## AlCu (10-10) (R-3m), 4.8 Å thin film
PBE+rVV10L results
electronic density of states near the Fermi level (within about 0.2 eV): 0.380 states/eV per atom

## WGeSi (1 0 0) (P4/nmm), 9.8 Å thin film
PBE results
electronic density of states near the Fermi level (within about 0.2 eV): 0.552 states/eV per atom

## ScCd3 (0001) (P63/mmc), 7.2 Å thin film
PBEsol results
remark: doubtful
electronic density of states near the Fermi level (within about 0.2 eV): 0.459 states/eV per atom

## AuCuSn2 (P-3m1), (10-10) surface, 14.7 Å film
r2SCAN+rVV10+SOC results
remark: doubtful
electronic density of states near the Fermi level (within about 0.2 eV): 0.371 states/eV per atom

## TiTaNb2C4 (1 1 0) (P4mm), 11.1 Å thin film
r2SCAN results
electronic density of states near the Fermi level (within about 0.2 eV): 0.387 states/eV per atom

## TaN, (10-10) slab, around 8 angstroms thick, outermost tantalum swapped out for ruthenium
PBEsol results
electronic density of states near the Fermi level (within about 0.2 eV): 0.434 states/eV per atom

## SnPb2SiCGe3 (Amm2), (010) surface, 20.7 Å film
r2SCAN results
electronic density of states near the Fermi level (within about 0.2 eV): 0.283 states/eV per atom

## PdNiSi2 (0 1 0) (Pmc21), 5.8 Å thin film
LDA results
electronic density of states near the Fermi level (within about 0.2 eV): 0.527 states/eV per atom